{"formula": "α-cristobalite SiO2(101) surface with 4.9 single silanol groups/nm²", "case": "reaction Al-O-H* + Zr(NMe2)4 → Al-O-Zr(NMe2)3* + HNMe2 (next cycle's ligand exchange; following O-H* + AlMe3 → O-AlMe2* + CH4 and then O-AlMe2* + H2O → O-AlMe(OH)* + CH4 and then O-AlMe(OH)* + H2O → O-Al(OH)2* + CH4; the grafted Al is bonded to one O and one OH of the surface), lateral cell size 1.63 nm²", "xc": "transition-state theory on HSE06-D3(BJ)//r²SCAN+rVV10", "remark": "r2SCAN+rVV10 missed its lab check on barriers; a lower path may exist; other bonds change too; the products lie above the transition state; the starting surface has a lower form", "log10 of the rate constant of crossing the barrier in s⁻¹ (from the adsorbed state, 100 °C)": 6.5, "log10 of the rate constant of crossing the barrier in s⁻¹ (from the adsorbed state, 200 °C)": 7.9, "log10 of the rate constant of crossing the barrier in s⁻¹ (from the adsorbed state, 300 °C)": 8.9, "log10 of the rate constant of crossing the barrier in s⁻¹ (from the adsorbed state, 400 °C)": 9.5}
{"formula": "H-terminated Si(100)-(2×1) with one H per dimer atom", "case": "reaction Si-H* + LaCp3 → Si-La(C5H5)2* + CpH (ligand exchange on a hydrogen-ended surface), lateral cell size 1.18 nm²", "xc": "transition-state theory on HSE06-D3(BJ)//r²SCAN+rVV10 with a ωB97M-V cluster correction", "remark": "not checked against measurements; the products lie above the transition state", "log10 of the rate constant of crossing the barrier in s⁻¹ (from the adsorbed state, 100 °C)": -9.3, "log10 of the rate constant of crossing the barrier in s⁻¹ (from the adsorbed state, 200 °C)": -5.1, "log10 of the rate constant of crossing the barrier in s⁻¹ (from the adsorbed state, 300 °C)": -2.3, "log10 of the rate constant of crossing the barrier in s⁻¹ (from the adsorbed state, 400 °C)": -0.3}
{"formula": "bare Ge(100), with buckled dimers (p(2×2))", "case": "reaction MeOH → OMe* + H* (dissociative adsorption), 1.28 nm² cell", "xc": "transition-state theory on r²SCAN+rVV10", "remark": "this method missed its lab check on barriers", "log10 of the rate constant of crossing the barrier in s⁻¹ (from the adsorbed state, 300 °C)": 6.5, "log10 of the rate constant of crossing the barrier in s⁻¹ (from the adsorbed state, 400 °C)": 7.4}